DFT results

| compound | symmetry | method | shear modulus [GPa] | Young's modulus [GPa] |
|---|---|---|---|---|
| MnFeB | C2/m | r2SCAN | 135 | 325 |
| NiTa2NbN4 | Pnnm | r2SCAN | 150 | 388 |
| Mg2RhPt | Fm-3m | r2SCAN | 68.5 | 176 |
| Ni2Al5 | C2/c | r2SCAN | 58 | 149 |
| CaLa2As2Te | P3m1 | r2SCAN+rVV10 | 36 | 88 |
| U4Co4GaAl | Pmmm | r2SCAN | 32 | 88 |
| La13Gd3O23 | P3m1 | r2SCAN | 35 | 97 |
| WFe3Co8Ga4 | P4/mmm | r2SCAN | 102 | 261 |
| Ba6Hf3TaMoTcO18 | Pm | r2SCAN | 106 | 263 |
| Ga2SnVO6 | R3 | r2SCAN+U | 92 | 240 |
| Sr3Tc4O12 | R-3m | r2SCAN | 97 | 250 |
| NaLi3Hg2O4 | C222 | r2SCAN | 12 | 32 |
| VCoAs | Pnma | r2SCAN | 107 | 266 |
| CuOs3O8 | Cmmm | r2SCAN+U | 85.2 | 228 |
| Cs8AuTl3In8 | R-3c | r2SCAN+rVV10 | 8 | 19 |
| Ti8MnB18 | R-3m | r2SCAN | 250 | 562 |
| MgCN2 | Pnma | r2SCAN+rVV10 | 56 | 140 |
| Hf3Nb2Ge3 | P6_3/mcm | r2SCAN | 72 | 187 |
| Ba2CrMn2P2O2 | I-4m2 | r2SCAN | 53 | 128 |
| MoMn3C | P4/mmm | r2SCAN | 95 | 237 |
| Li8AsCl5 | P-6m2 | r2SCAN+rVV10 | 17 | 44 |
| LaThMo2O7 | Imma | r2SCAN+U | 85 | 222 |
| half-Heusler TiFeSb | - | r2SCAN | 65 | 160 |
| Ca2La4Ni3N6 | I4mm | r2SCAN | 51 | 132 |
| ZrNbMn3Zn | P-3m1 | r2SCAN | 79 | 188 |
| NiCrVO5 | C2/c | r2SCAN | 71 | 184 |
| NaTaN2 | R-3m | r2SCAN | 107 | 258 |
| CsMoO3F | P-42_1m | PBEsol | 22 | 56 |
| Tl3GaSb4 | Cm | r2SCAN+rVV10 | 10 | 27 |
| Mg2Al4ZrTiN8 | P1 | r2SCAN | 83 | 214 |
| Ti3V2Fe10Sn2Ge2Sb | I4/mmm | r2SCAN | 86 | 215 |
| NiTiB6N6F6 | P312 | r2SCAN+rVV10 | 59 | 146 |